Calculated properties

[EAM (force field)] rhombohedral Ta-W-Mo compound Ta3W3Mo in R3m, rhombohedral (remark: without LO-TO splitting): maximum zone-center phonon frequency (no LO-TO splitting) = 208 cm-1
[DFT (PBEsol)] tetragonal Ir-Co-Ni-Al compound IrCo2Ni2Al5 in P4mm, tetragonal (remark: without LO-TO splitting): maximum zone-center phonon frequency (no LO-TO splitting) = 421 cm-1
[rVV10] monoclinic tantalum sulfide TaS5 in P2_1/m, monoclinic (remark: without LO-TO splitting): maximum zone-center phonon frequency (no LO-TO splitting) = 494 cm-1
[DFT (PBEsol)] orthorhombic Ca-Au-Al compound CaAuAl2 in Cmcm, orthorhombic (remark: without LO-TO splitting): maximum zone-center phonon frequency (no LO-TO splitting) = 324 cm-1
[r2SCAN meta-GGA] tetragonal Fe-Co-Pd-Ni compound Fe5Co3PdNi in P4mm, tetragonal (remark: doubtful: it relaxed to a cell whose proportions differ from the given one's by over 8%; without LO-TO splitting): maximum zone-center phonon frequency (no LO-TO splitting) = 286 cm-1
[DFT (PBEsol)] tetragonal PdCaBN in P4/nmm, tetragonal (remark: without LO-TO splitting): maximum zone-center phonon frequency (no LO-TO splitting) = 1347 cm-1
[DFT (PBEsol)] tetragonal Ti-Ni compound TiNi4 in I4/m, tetragonal (remark: without LO-TO splitting): maximum zone-center phonon frequency (no LO-TO splitting) = 261 cm-1
[DFT (PBEsol)] ZrTi3V2C6 in C2/m (remark: without LO-TO splitting): maximum zone-center phonon frequency (no LO-TO splitting) = 750 cm-1
[DFT (PBEsol)] monoclinic Sc3AsTe in P2_1/m, monoclinic (remark: without LO-TO splitting): maximum zone-center phonon frequency (no LO-TO splitting) = 278 cm-1
[DFT (PBEsol)] monoclinic Y6Sb5Se in C2/m, monoclinic (remark: without LO-TO splitting): maximum zone-center phonon frequency (no LO-TO splitting) = 186 cm-1
[PET-MAD-S 1.6 (machine-learned potential)] hexagonal Y-Pt-Pd-Sn compound Y3PtPd2Sn3 in P-62m, hexagonal (remark: without LO-TO splitting): maximum zone-center phonon frequency (no LO-TO splitting) = 175 cm-1
[DFT (PBEsol)] hexagonal Sc-Zn-Bi compound Sc6ZnBi2 in P-62m, hexagonal (remark: without LO-TO splitting): maximum zone-center phonon frequency (no LO-TO splitting) = 229 cm-1
[DFT (PBEsol)] K6O2Se in P-31m (remark: without LO-TO splitting): maximum zone-center phonon frequency (no LO-TO splitting) = 295 cm-1
[MEAM (force field)] hexagonal V-Pd compound VPd3 in P6_3/mmc, hexagonal (remark: without LO-TO splitting): maximum zone-center phonon frequency (no LO-TO splitting) = 258 cm-1
[DFT (PBEsol)] tetragonal mercury zinc sulfide Hg4ZnS5 in I-4m2, tetragonal (remark: without LO-TO splitting): maximum zone-center phonon frequency (no LO-TO splitting) = 283 cm-1
[DFT (PBEsol)] TaNb4Ge3 in I4/mcm (remark: without LO-TO splitting): maximum zone-center phonon frequency (no LO-TO splitting) = 302 cm-1
[DFT (PBEsol)] tetragonal Mg-La-Pd compound Mg2LaPd2 in I4/mmm, tetragonal (remark: without LO-TO splitting): maximum zone-center phonon frequency (no LO-TO splitting) = 316 cm-1
[SevenNet-0 (machine-learned potential)] monoclinic Ru-Ir-Co compound RuIr3Co in C2/m, monoclinic (remark: without LO-TO splitting): maximum zone-center phonon frequency (no LO-TO splitting) = 226 cm-1
[DFT (PBEsol)] tetragonal W-Ru-Al compound WRu2Al in P4/mmm, tetragonal (remark: without LO-TO splitting): maximum zone-center phonon frequency (no LO-TO splitting) = 350 cm-1
[PET-OMAD-S (machine-learned potential)] triclinic Au-Cu compound Au2Cu13 in P-1, triclinic (remark: without LO-TO splitting): maximum zone-center phonon frequency (no LO-TO splitting) = 233 cm-1
[SevenNet-0 (machine-learned potential)] trigonal Mg-Pd-In compound Mg2Pd4In3 in P-3m1, trigonal (remark: without LO-TO splitting): maximum zone-center phonon frequency (no LO-TO splitting) = 209 cm-1
[SevenNet-l3i5 (machine-learned potential)] LaHfNbN3 in P21/m (remark: without LO-TO splitting): maximum zone-center phonon frequency (no LO-TO splitting) = 556 cm-1
[DFT (PBEsol)] tetragonal Hf-Fe compound Hf4Fe in I4/m, tetragonal (remark: without LO-TO splitting): maximum zone-center phonon frequency (no LO-TO splitting) = 174 cm-1
[DFT (PBEsol)] rhombohedral SnGe8C in R3m, rhombohedral (remark: without LO-TO splitting): maximum zone-center phonon frequency (no LO-TO splitting) = 608 cm-1